{"formula": "SnSi3O8", "sg": "Immm", "xc": "r²SCAN", "hole effective mass mh* harmonically averaged over directions [m0]": 1.352, "shear modulus (VRH average) [GPa]": 162.0, "Young's modulus (Voigt–Reuss–Hill average) [GPa]": 405.6}
{"formula": "ScBN₂", "sg": "Pmmn", "case": "on the lattice of AlBN2", "xc": "optB88-vdW", "hole effective mass mh* harmonically averaged over directions [m0]": 0.755}